Simulation summary

At the r2SCAN meta-GGA level, CaB2C6 [Fmm2] shows a mean Bader basin volume (Ca) of 14.5 Å³, a mean Bader basin volume (B) of 3.3 Å³ and a mean Bader basin volume (C) of 13.6 Å³.